| Compound | Case | Theory | Remark | Result |
|---|---|---|---|---|
| amorphous SiO2 with 4.1 OH per nm² | C atom (in a molecule with no bond to the surface; bonded to H, 2 C and Hf; one of 5 alike) of intact adsorbed HfCp(NMe2)3, coverage 0.69 per nm² | HSE06 ΔSCF on r2SCAN+rVV10 geometries | not checked against measurements; one small patch, and a learned potential made the glass; the surface is metastable, as it has a lower form; at best metastable, as a reacted form is lower | core-level C 1s binding-energy shift (relative to C bonded to H, 2 C and Hf in gaseous HfCp(NMe2)3) 0.65 eV |
| hydroxylated monoclinic HfO<sub>2</sub> (-111) facet with 2.3 terminal OH and 2.3 μ-OH groups per nm² | C atom (bonded to H and 2 O) of intact adsorbed HCOOH, adsorbed at a surface density of 0.76 × 10¹⁴ per cm² | PBEsol ΔSCF on r2SCAN+rVV10 geometries | not checked against measurements; at best metastable, as a reacted form is lower; less sure, as electrons probably drifted into a level that the hole pulls down | core-level C 1s binding-energy shift (relative to C bonded to H and 2 O in gaseous HCOOH) -1.43 eV |
| Si(100)-(2×1), with one H on each dimer atom | C atom (in C5H9O2; bonded to 2 C and O) of reacted acetylacetone (enol) (turned into C5H9O2 (with H from the slab, on Si)), coverage 0.85 per nm² | PBEsol ΔSCF on r2SCAN+rVV10 geometries | not checked against measurements; other products may be lower | core-level C 1s binding-energy shift (relative to C bonded to O and 2 C in gaseous Hacac, 1.31, 1.38 and 1.49 Å from its heavy neighbours) -2.21 eV |
| clean (0001) surface of ruthenium | C atom (in C8H10O2Ru; bonded to 2 H, C and Ru; one of 2 alike) of the adsorbed product of the step Ru(dmbd)(CO)3 → Ru(dmbd)(CO)2* + CO* (dmbd = 2,3-dimethylbutadiene), adsorbed at a surface density of 0.99 × 10¹⁴ per cm² | PBEsol ΔSCF on r2SCAN+rVV10 geometries | not checked against measurements; the product may have lower forms; a charge-transfer final state, so the main line may lie higher | core-level C 1s binding-energy shift (relative to C bonded to 2 H, C and Ru in gaseous Ru(dmbd)(CO)3, after adding the adsorbate-free surface's work function) -1.07 eV |
| clean (110) surface of molybdenum | C atom (bonded to H, O and C, and to Mo of the surface) of intact adsorbed benzaldehyde, adsorbed at a surface density of 0.89 × 10¹⁴ per cm² | PBEsol ΔSCF on r2SCAN+rVV10 geometries | not checked against measurements | core-level C 1s binding-energy shift (relative to C bonded to H, O and C in gaseous benzaldehyde, after adding the adsorbate-free surface's work function) -2.43 eV |